DFT results

PBE0 run on rhombohedral lanthanum aluminium oxide, complex formed by a calcium-for-lanthanum substitution and a nitrogen-for-oxygen substitution (remark: the host may rearrange around Ca_La–N_O(+1); the host may rearrange around N_O(+2)) finished: association energy (Ca(La) (q = -1) + N(O) (q = +2) ⇌ (Ca(La)–N(O)) (q = +1), > 0 is attractive) = 0.85 eV
r2SCAN with HSE06 band edges run on Sr5Ga6O14 [P2_1/c], lithium-for-strontium substitution, reduced coordinates (0.16, 0.09, 0.47), position 4e (remark: further charges may be stable) finished: emission FWHM at room temperature for electron capture in charge state 0 = 0.69 eV